TaW2B4 (Immm) was studied in r²SCAN (remark: metallic, and in good metals electrons carry most of the heat), where its bulk over shear modulus equals 1.57, its longitudinal sound speed equals 6.67 km/s, its transverse sound speed equals 3.91 km/s, its mean sound speed equals 4.34 km/s, its Debye temperature equals 604 K and its minimum lattice thermal conductivity equals 1.8 W/(m K).